HISS run on SrCa₄O₅ (C2/m, no. 12), +0.8% biaxial strain parallel to (001) finished: theoretical band gap = 5.97 eV
HSE03 run on Mo₆ZnSi (Pm3̄, no. 200) finished: theoretical band gap = 0.00 eV
AM05 run on MgSe (magnesium selenide) (P3m1, no. 156) finished: theoretical band gap = 2.62 eV [experiment: MgSe (zinc blende, F-43m): band gap = 4.05 eV (300 K)]
rev-vdW-DF2 run on Pb₂Zn₃S₂Se₃ (R3m, no. 160) finished: theoretical band gap = 0.67 eV
hybrid DFT (HSE06) run on WMo₂STe₃Se₂ (Cm, no. 8), +3% biaxial (001) strain at constant perpendicular cell length finished: theoretical band gap = 0.94 eV
hybrid DFT (HSE06) run on Sc₂InN₃ (I4/mmm, no. 139) finished: theoretical band gap = 1.60 eV
WC run on CaSn₅Te₆ (C2/m, no. 12) finished: theoretical band gap = 0.37 eV
DFT (PBEsol) run on SrCaPt₃Zn (R3m, no. 160), uniaxially strained by +1.5% along [11̄00], zero transverse strain finished: theoretical band gap = 0.00 eV